Calculated properties

Mg2CdHgZnS5 (space group Cm) by r2SCAN → mean distance from Hg to its 4 nearest neighbours 2.561 Å, mean distance from Cd to its 4 nearest neighbours 2.537 Å
monoclinic Cd2ZnHgTe4 (space group Pm, no. 6) by HSE06 → mean distance from Hg to its 4 nearest neighbours 2.824 Å, mean distance from Zn to its 4 nearest neighbours 2.698 Å
monoclinic Hg3ZnTe4 (space group Pm, no. 6) by r2SCAN → mean distance from Hg to its 4 nearest neighbours 2.838 Å
triclinic ZnHg3W2O8 (space group P1, no. 1) by r2SCAN → mean distance from Hg to its 4 nearest neighbours 2.567 Å
triclinic CdHg5S2Se4 (space group P1, no. 1) by r2SCAN → mean distance from Hg to its 4 nearest neighbours 2.643 Å
orthorhombic La2ZnHg5Si2 (space group Amm2, no. 38) by r2SCAN → mean distance from Hg to its 4 nearest neighbours 2.765 Å
orthorhombic Zn3HgS4 (space group Amm2, no. 38) by r2SCAN → mean distance from Hg to its 4 nearest neighbours 2.531 Å
Cd3ZnHgSe4Te (space group Cm) by r2SCAN → mean distance from Hg to its 4 nearest neighbours 2.681 Å, mean distance from Zn to its 4 nearest neighbours 2.553 Å